| Crystal | Symmetry | Functional | Result |
|---|---|---|---|
| Ge5SbTe7 | Cm, monoclinic | r2SCAN+rVV10 | calculated density 6.27 g/cm³ |
| AgSbSe3Sr | P21/m, monoclinic | HSE06 | calculated smallest valence-to-conduction band separation at the same k-point 1.41 eV; calculated electronic band gap Eg with SOC included 1.21 eV; calculated spin-orbit-corrected direct band-gap energy 1.31 eV |
| MnPtZn2 | Pmmn, orthorhombic | r2SCAN + SOC | MAE per unit volume 1.22 MJ/m³; MAE 0.43 meV per magnetic atom |
| Zr3Zn2In | P4/mmm | r2SCAN | imaginary dielectric function ε2 (interband only) at 0.5 eV 53; imaginary dielectric function ε2 (interband only) at 0.75 eV 41; imaginary dielectric function ε2 (interband only) at 1 eV 37; imaginary dielectric function ε2 (interband only) at 1.25 eV 32; imaginary dielectric function ε2 (interband only) at 1.5 eV 23; imaginary dielectric function ε2 (interband only) at 2 eV 18 |
| CoHfIrZn | F-43m, cubic | r2SCAN | net magnetic moment μ 0.00 μB/atom |
| C15H11ClN2O3 | P-1 | r2SCAN+rVV10 | electron effective mass at 9° from the normal to the bc plane 4.1 m_e; effective mass mn* for electrons 7° away from [01−1] 12 m_e; effective mass mn* for electrons 7° away from [011] 39 m_e |
| OsTm3 | Pnma, orthorhombic | r2SCAN | optical reflectivity R at 450 nm 51 %; optical reflectivity R at 550 nm 51 %; optical reflectivity R at 633 nm 51 %; optical reflectivity R at 650 nm 51 % |
| Ba3Cu2 | P-3m1, trigonal | r2SCAN | plasma energy 3.17 eV; vF,rms 4.57 ×10⁵ m/s; λ × ρ0 22.7 ×10⁻¹⁶ Ω m²; minimum plasma energy ħω_p 3.17 eV; ωp,max 3.18 eV; best-axis ρλ 22.0 ×10⁻¹⁶ Ω m² |